r2SCAN run on amorphous Al86Y14 oxide (remark: a learned potential made the glass) finished: ε_s = 9.134
r2SCAN run on amorphous Si50Sr28Al22 oxynitride with 23% N (remark: a learned potential made the glass) finished: ε_s = 9.191
r2SCAN run on 83SiO₂–17GeO₂ glass (mol%) (remark: a learned potential made the glass) finished: ε_s = 4.291
r2SCAN run on amorphous Zr43Hf37Mg20 oxynitride with 7% N (remark: a learned potential made the glass) finished: ε_s = 20.308
r2SCAN run on 60SiO₂–40MgO glass (mol%) (remark: a learned potential made the glass) finished: ε_s = 6.133
r2SCAN run on amorphous Al56B44 oxynitride with 10% N (remark: a learned potential made the glass) finished: ε_s = 6.211
r2SCAN run on Sb₂₁In₂₀Ge₆Se₅₃ glass (remark: a learned potential made the glass) finished: ε_s = 25.552
r2SCAN run on amorphous Si79Zr21 oxynitride with 50% N (remark: a learned potential made the glass) finished: ε_s = 9.727
r2SCAN run on As₂₉Se₅₃Te₁₈ glass (remark: a learned potential made the glass) finished: ε_s = 15.165
r2SCAN run on Ge₂₂In₁₃Se₆₅ glass (remark: a learned potential made the glass) finished: ε_s = 11.287
r2SCAN run on Si₄₂N₃₁H₂₇ glass (2.491 g/cm3) (remark: a learned potential made the glass) finished: ε_s = 9.011
r2SCAN run on 22.7In₂O₃–44.2SnO₂–33.1ZnO glass (mol%) (remark: a learned potential made the glass) finished: ε_s = 14.745
r2SCAN run on 69Ta₂O₅–26Al₂O₃–5Ga₂O₃ glass (mol%) (remark: a learned potential made the glass) finished: ε_s = 13.216
r2SCAN run on Si₀.₆Al₀.₄O₁.₀₇₅N₀.₄₈₃ glass (remark: a learned potential made the glass) finished: ε_s = 7.019
r2SCAN run on 76SiO₂–19.8CaO–4.2Y₂O₃ glass (mol%) (remark: a learned potential made the glass) finished: ε_s = 6.499
r2SCAN run on 75.1SnO₂–15.6Ga₂O₃–9.2ZnO glass (mol%) (remark: a learned potential made the glass) finished: ε_s = 13.172
r2SCAN run on 50.4Nb₂O₅–20.5Ta₂O₅–29.1GeO₂ glass (mol%) (remark: a learned potential made the glass) finished: ε_s = 20.913
r2SCAN run on As₁₄Se₈₆ glass (remark: a learned potential made the glass) finished: ε_s = 10.064
r2SCAN run on 58.7Ta₂O₅–33.3SrO–7.9HfO₂ glass (mol%) (remark: a learned potential made the glass) finished: ε_s = 17.562
r2SCAN run on Ge₃₀Se₅₃S₁₇ glass (remark: a learned potential made the glass) finished: ε_s = 8.010
r2SCAN run on 83.7ZnO–16.3Al₂O₃ glass (mol%) (remark: a learned potential made the glass) finished: ε_s = 10.764
r2SCAN run on Ge₃₀As₁₃S₃₁Se₂₆ glass (remark: a learned potential made the glass) finished: ε_s = 9.347
r2SCAN run on 69.8HfO₂–26SiO₂–4.2La₂O₃ glass (mol%) (remark: a learned potential made the glass) finished: ε_s = 15.253
r2SCAN run on amorphous Al54Zr24Sc22 oxynitride with 23% N (remark: a learned potential made the glass) finished: ε_s = 17.015